We ran RPBE at r2SCAN's lattice on the carbon-tin pair (C_i–Sn_C) in diamond (carbon) (charge state -1, Cs symmetry) (remark: the defect has a further local mode, which wasn't calculated) and found that its mean C–C distance (defect C to 2 neighbours) is 1.351 Å.